Simulation summary

## (0001)-oriented Hf$_2$Ru$_3$V surface (P-3m1)
r2SCAN results
electron work function: 3.4 eV

## FeRu3 (P63/mmc), (10-13) surface
r2SCAN results
electron work function: 4.6 eV

## Cr2Mn (P-3m1), (10-10) surface
r²SCAN+rVV10 results
electron work function: 3.9 eV

## (001)-oriented PbSn$_2$ surface (C2/m)
r2SCAN results
electron work function: 4.1 eV

## (110)-oriented NbTc$_2$ surface (I4/mmm)
r2SCAN results
electron work function: 4.5 eV

## Hf4VC3P2 (P-3m1), (10-14) surface
r2SCAN results
electron work function: 4.0 eV

## (11-20)-oriented D019 Fe$_3$Ge surface
r2SCAN results
electron work function: 4.2 eV

## Rh2BeAl (P4/mmm), (103) surface
r2SCAN results
electron work function: 4.6 eV

## (14-50)-oriented Fe$_3$Rh$_4$ surface (R-3)
r2SCAN results
electron work function: 4.7 eV

## ScNi4Al3 (R-3m), (01-15) surface, no spin
r2SCAN results
electron work function: 4.2 eV

## (221)-oriented CsCl-type BeTi surface
r2SCAN results
electron work function: 4.0 eV

## (10-10)-oriented MnSb$_2$Ti$_3$Zr$_3$ surface (P-62m)
r2SCAN results
electron work function: 3.8 eV